Calculated properties

## RbNiBr₃ (rubidium nickel tribromide) (space group #194)
r2SCAN+U+rVV10 results
mean spins with what they induce (Ni): 2 μB

## Y₄As₂PTe (space group #10)
r2SCAN+rVV10 results
interband ε2 (0.5 eV): 2.2
interband ε2 (0.75 eV): 0.74
interband ε2 (1 eV): 0.26
interband ε2 (1.25 eV): 0.21
interband ε2 (1.5 eV): 2.0
interband ε2 (2 eV): 5.3

## Au₃Ho (space group #59)
r2SCAN results
elastic constant (C44): 46.8 GPa
elastic constant (C55): 19.0 GPa
elastic constant (C66): 30.1 GPa

## Y2InSn2 (space group P4/mbm)
r2SCAN results
calculated band gap: 0.00 eV

## LaTlP₂S₆ (space group #14)
r2SCAN+rVV10 results
electron mass (at 13° from a): 2.4 m_e
electron mass (along b): 4.3 m_e
electron mass (at 13° from the normal to the ab plane): 7.2 m_e

## Pu₂NpF₁₁ (space group #72)
r2SCAN+U results
mean Bader basin volume (Np): 15.4 Å³
mean Bader basin volume (Pu): 17.0 Å³
mean Bader basin volume (F): 15.6 Å³

## Zn₃ZrMg (space group #63)
r2SCAN results
remark: metallic, and in good metals electrons carry most of the heat
bulk over shear modulus: 1.89
longitudinal sound speed: 4.96 km/s
transverse sound speed: 2.76 km/s
mean sound speed: 3.07 km/s
Debye temperature: 354 K
minimum lattice thermal conductivity: 0.87 W/(m K)

## Ba8NSe3S3 (space group R-3m)
r2SCAN+rVV10 results
electrons per atom (filled shells, Ba 5p): 6.0
band centre from the Fermi level (filled shells, Ba 5p): -14.16 eV
electrons per atom (filled shells, N 2p): 4.7
band centre from the Fermi level (filled shells, N 2p): -1.67 eV
electrons per atom (filled shells, Se 4p): 5.3
band centre from the Fermi level (filled shells, Se 4p): -3.21 eV

## Ag3Ga4 (space group C2/m)
r2SCAN results
interband ε2 (3 eV): 10
interband ε2 (5 eV): 2.9

## In₃ZnSc₄ (space group #123)
r2SCAN results
nearest neighbours (Sc–Zn): 2.87 Å
nearest neighbours (Sc–In): 3.08 Å

## ZnCuY₂As₂O₂ (space group #115)
r2SCAN results
shear modulus: 40.9 GPa
Young's modulus: 106 GPa
Poisson ratio: 0.29
density: 6.03 g/cm³
hydrostatic bulk modulus: 83.3 GPa
universal anisotropy index: 0.45

## BiBa₂O₄ (space group #5)
r2SCAN + SOC results
r2SCAN gap with the coupling: 0.22 eV

## ThAu2P2 (space group P-3m1)
r2SCAN + SOC results
valence spin splitting: 0.00 meV
valence spin splitting coefficient α: 0.00 eV Å
conduction spin splitting: 0.00 meV
conduction spin splitting coefficient α: 0.00 eV Å

## KNaPo (space group Pnma)
r2SCAN+rVV10 shifted to the HSE06 gap results
calculated onset above band gap: 0.10 eV
onset of direct absorption at 10 per μm: 3.12 eV
direct absorption at 589 nm: 2.2 per μm
efficiency of an ideal solar cell 0.5 μm thick by direct absorption: 21.4 %

## TiSrCsI₆ (space group #1)
r2SCAN+U+rVV10 results
volume: 41.7 Å³ per atom

## Zn₆NbTi₅ (space group #71)
r2SCAN results
plasma frequency: 3.54 eV
rms Fermi velocity: 3.75 ×10⁵ m/s
resistivity times mean free path: 15.4 ×10⁻¹⁶ Ω m²
lowest plasma frequency: 2.49 eV
highest plasma frequency: 4.71 eV
resistivity times mean free path along best axis: 8.40 ×10⁻¹⁶ Ω m²